Simulation summary

ωB97M-V/SMD//B3LYP-D4 predicts that the third transition state in the aqueous cleavage of the Si-N bond of Si(NHSiH3)(OH)2-NHSiH3 (a cluster model of silicon nitride) by OH⁻ with N(CH3)4⁺ (3 further explicit waters, etchant at 1 mol/L, its parts already together, associative path; at this point: Si-N breaks and H transfer) has a Si-N Wiberg bond order (bond to the leaving group) of 0.22, an intrinsic atomic orbital charge on the central Si of 1.82 e and an intrinsic atomic orbital charge on the leaving N of -0.95 e. ωB97M-V/SMD//B3LYP-D4 predicts that the seventh transition state in the aqueous cleavage of the Si-N bond of Si(NH2)2-NH in the ring Si(NH2)2NH(SiH2NH)3 (a cluster model of silicon nitride) by water (helped by H3PO4) (3 further explicit waters, etchant at 1 mol/L, associative path; at this point: H transfer) has a Si-N Wiberg bond order (bond to the leaving group) of 0.47, an intrinsic atomic orbital charge on the central Si of 1.74 e and an intrinsic atomic orbital charge on the leaving N of -0.95 e. ωB97M-V/SMD//B3LYP-D4 predicts that TS3, Si-N scission of SiF3-N(CH3)2 (SiCN cluster) by HF + H3O⁺, aqueous (3 further explicit waters, etchant at 1 mol/L, its parts already together, associative path; at this point: Si-N breaks and H transfer) has a Si-N Wiberg bond order (bond to the leaving group) of 0.12, an intrinsic atomic orbital charge on the central Si of 2.04 e and an intrinsic atomic orbital charge on the leaving N of -0.52 e. ωB97M-V/SMD//B3LYP-D4 predicts that IM2 in aqueous F⁻ attack cleaving the Si–N bond of the silicon nitride model cluster SiF3–NHSi(NH2)3 (3 further explicit waters, etchant at 1 mol/L, associative path; at this point: adduct) has a Si-N Wiberg bond order (bond to the leaving group) of 0.62, an intrinsic atomic orbital charge on the central Si of 1.94 e, an intrinsic atomic orbital charge on the leaving N of -1.18 e and a Si-O Wiberg bond order (new bond) of 0.34. ωB97M-V/SMD//B3LYP-D4 gives TS2 for Si–N bond cleavage in Si(NHSiH3)(NH2)2–NHSiH3 (silicon nitride cluster model) by H2PO4⁻ in water (3 further explicit waters, etchant at 1 mol/L, associative path; at this point: H transfer) a Si-N Wiberg bond order (bond to the leaving group) of 0.78, an intrinsic atomic orbital charge on the central Si of 1.71 e and an intrinsic atomic orbital charge on the leaving N of -1.17 e. ωB97M-V/SMD//B3LYP-D4 predicts that TS2 for the aqueous acid hydrolysis of the Si-N bond in the SiF3-N(SiH3)2 silicon nitride cluster by H3O⁺ (1 further explicit water, etchant at 1 mol/L, associative path; at this point: H transfer) has a Si-N Wiberg bond order (bond to the leaving group) of 0.68, an intrinsic atomic orbital charge on the central Si of 2.01 e and an intrinsic atomic orbital charge on the leaving N of -1.25 e. ωB97M-V/SMD//B3LYP-D4 gives the second intermediate in the aqueous cleavage of the Si-N bond of Si(NH2)2(OH)-N(SiH3)2 (a cluster model of silicon nitride) by HF2⁻ with NH4⁺ (3 further explicit waters, etchant at 1 mol/L, its parts already together, associative path; at this point: adduct) a Si-N Wiberg bond order (bond to the leaving group) of 0.69, an intrinsic atomic orbital charge on the central Si of 1.83 e, an intrinsic atomic orbital charge on the leaving N of -1.34 e and a Si-F Wiberg bond order (new bond) of 0.58. ωB97M-V/SMD//B3LYP-D4 predicts that the fourth transition state in the aqueous cleavage of the Si-N bond of Si(NH2)2(OH)-NHSiH3 (a cluster model of silicon nitride) by water (4 further explicit waters, in pure water, associative path; at this point: H transfer) has a Si-N Wiberg bond order (bond to the leaving group) of 0.39, an intrinsic atomic orbital charge on the central Si of 1.78 e and an intrinsic atomic orbital charge on the leaving N of -0.94 e. ωB97M-V/SMD//B3LYP-D4 predicts that the second intermediate that forms as H3PO4 cleaves the Si–N bond of an aqueous Si(NH2)(OH)2-NH2 cluster representing silicon nitride (3 further explicit waters, etchant at 1 mol/L, associative path; at this point: adduct) has a Si-N Wiberg bond order (bond to the leaving group) of 0.77 and an intrinsic atomic orbital charge on the leaving N of -1.01 e. ωB97M-V/SMD//B3LYP-D4 gives the first intermediate in the aqueous cleavage of the Si-N bond of Si(OSiH3)(NH2)2-NHSiH3 (a cluster model of silicon oxynitride) by OH⁻ with N(CH3)4⁺ (3 further explicit waters, etchant at 1 mol/L, its parts already together, associative path; at this point: adduct) a Si-N Wiberg bond order (bond to the leaving group) of 0.72, an intrinsic atomic orbital charge on the central Si of 1.73 e and an intrinsic atomic orbital charge on the leaving N of -1.17 e. ωB97M-V/SMD//B3LYP-D4 gives the first transition state in the aqueous cleavage of the Si-N bond of Si(NH2)F2-NHSiH3 (a cluster model of silicon nitride) by F⁻ with NH4⁺ (3 further explicit waters, etchant at 1 mol/L, its parts already together, associative path; at this point: Si-F forms) (remark: the vibrations don't confirm a saddle) a Si-N Wiberg bond order (bond to the leaving group) of 0.81, an intrinsic atomic orbital charge on the central Si of 1.95 e, an intrinsic atomic orbital charge on the leaving N of -1.20 e and a Si-F Wiberg bond order (forming bond) of 0.07. ωB97M-V/SMD//B3LYP-D4 predicts that the second transition state in the aqueous cleavage of the Si-N bond of Si(NH2)2(OH)-NH2 (a cluster model of silicon nitride) by H2F3⁻ (3 further explicit waters, etchant at 1 mol/L, associative path; at this point: Si-N breaks) has a Si-N Wiberg bond order (bond to the leaving group) of 0.08, an intrinsic atomic orbital charge on the central Si of 1.88 e and an intrinsic atomic orbital charge on the leaving N of -0.86 e.